First-principles data

With r²SCAN, we obtain for a (20-25) slab of Zr2ZnAl3 in R-3m, No. 166 a surface energy γ of 1.97 J m⁻².

With r²SCAN, we obtain for the (110) surface of Nb3Ge in P42/n a work function of 3.69 eV.

Calculations on a neutral vacant zinc site (Va_Zn) in inverse spinel Zn2SnO4 in Imma, No. 74 with r²SCAN yield a change in total cell magnetization due to one vacancy of 0.00 μ_B.

With HSE06, we obtain for K3MnCrO8 in R3m, No. 160 a calculated energy gap of 2.05 eV.